DFT results

formula, symmetry, system, functional, remark, result
3C-germanium carbide, -, "neutral interstitial lithium atom, 32-atom supercell, C-rich conditions", GGA-PBEsol, doubtful, defect formation energy 2.09 eV
ZrHfSiO6, P2, -, PBE0, -, calculated band gap 7.04 eV
Ba4TiFeTa2O12, I4/mmm, -, r2SCAN meta-GGA, -, density 7.443 g/cm³; mean distance to the nearest neighbour 2.143 Å; lattice constant a 5.724 Å; lattice constant c 16.43 Å; mean distance from Fe to its 6 nearest neighbours 2.112 Å; mean distance from Ti to its 6 nearest neighbours 2.009 Å
indium gallium nitride (InGa5N6), Cm, "antimony replacing nitrogen (site 1 of 6), 1 out of 18", GGA-PBE, -, substitution energy 5.51 eV
ordered Ba0.5Ca0.5WO4, I-4, "neutral calcium antisite on the tungsten site (site 2 of 2), 24-site supercell, all Δμ = 0 relative to the elemental phases", DFT-LDA, doubtful: it includes the strain energy of another functional's geometry, defect formation energy 6.57 eV
Cd2ZnS2Se(11-20) surface, P3m1, 8.3 Å thick film, DFT-LDA, -, electron affinity 4.62 eV
ordered MoAs0.5P0.5, Pmc21, -, PET-OMat-S (machine-learned potential), -, bulk modulus 174 GPa
zinc gallium aluminum oxide (ZnGaAlO4), Imma, -, r2SCAN meta-GGA, -, calculated widest gap near the Fermi level 3.925 eV; calculated gap between filled and empty levels 3.925 eV
ordered Hf0.75Zr0.25N(1 0 0) surface, Imm2, 7.8 Å thick film, r2SCAN meta-GGA, -, calculated band gap 0.00 eV
TaGeSi(0001) surface, P3212, 4.4 Å thick film, GGA-PBEsol, -, work function 4.34 eV
Y2Zr2O7, Fd-3m, -, GGA-PBE, -, density 5.344 g/cm³; mean distance to the nearest neighbour 2.145 Å; lattice constant a 10.55 Å; mean distance from Zr to its 6 nearest neighbours 2.093 Å
Mg3S2Te, P3m1, "aluminum replacing magnesium (next to 1 S and 3 Te), 1 out of 12", GGA-PBE, doubtful, substitution energy 1.90 eV